{"formula": "Mn5PdS8", "sg": "F-43m", "xc": "DFT-r2SCAN", "states at the Fermi level per eV per atom of its element (Mn 3d)": 0.34, "states at the Fermi level per eV per atom of its element (Pd 4d)": 0.37, "states at the Fermi level per eV per atom of its element (S 3p)": 0.32}
{"formula": "YAu6In", "sg": "C2/m, monoclinic", "xc": "DFT-r2SCAN", "states at the Fermi level per eV per atom of its element (Y 4d)": 0.63, "states at the Fermi level per eV per atom of its element (Au 5d)": 0.075, "states at the Fermi level per eV per atom of its element (In 5s)": 0.12, "states at the Fermi level per eV per atom of its element (In 5p)": 0.44}
{"formula": "Ba2LaIn2Sb4", "sg": "C2/m, monoclinic", "xc": "r2SCAN+rVV10", "states at the Fermi level per eV per atom of its element (Ba 5d)": 0.38, "states at the Fermi level per eV per atom of its element (La 5d)": 0.67, "states at the Fermi level per eV per atom of its element (La 4f)": 0.062, "states at the Fermi level per eV per atom of its element (In 5s)": 0.32, "states at the Fermi level per eV per atom of its element (In 5p)": 0.15, "states at the Fermi level per eV per atom of its element (Sb 5s)": 0.016}
{"formula": "ScZrAu", "sg": "Cmcm", "xc": "DFT-r2SCAN", "states at the Fermi level per eV per atom of its element (Sc 3d)": 0.93, "states at the Fermi level per eV per atom of its element (Zr 4d)": 0.94, "states at the Fermi level per eV per atom of its element (Au 5d)": 0.11}
{"formula": "Ba3CoC4", "sg": "C2/m, monoclinic", "xc": "DFT-r2SCAN", "states at the Fermi level per eV per atom of its element (Ba 5d)": 0.50, "states at the Fermi level per eV per atom of its element (Co 3d)": 0.18, "states at the Fermi level per eV per atom of its element (C 2p)": 0.19}
{"formula": "BaRhAuSb2", "sg": "P4/nmm, tetragonal", "xc": "r2SCAN+rVV10", "states at the Fermi level per eV per atom of its element (Ba 5d)": 0.29, "states at the Fermi level per eV per atom of its element (Rh 4d)": 0.50, "states at the Fermi level per eV per atom of its element (Au 5d)": 0.10, "states at the Fermi level per eV per atom of its element (Sb 5s)": 0.047, "states at the Fermi level per eV per atom of its element (Sb 5p)": 0.42}
{"formula": "MgVPd4", "sg": "P4/mmm", "xc": "DFT-r2SCAN", "states at the Fermi level per eV per atom of its element (V 3d)": 1.71, "states at the Fermi level per eV per atom of its element (Pd 4d)": 0.43}
{"formula": "Y6GeSi2S3", "sg": "C2/m, monoclinic", "xc": "DFT-r2SCAN", "states at the Fermi level per eV per atom of its element (Y 4d)": 0.21, "states at the Fermi level per eV per atom of its element (Ge 4s)": 0.001, "states at the Fermi level per eV per atom of its element (Ge 4p)": 0.30, "states at the Fermi level per eV per atom of its element (Si 3p)": 0.28, "states at the Fermi level per eV per atom of its element (S 3p)": 0.044}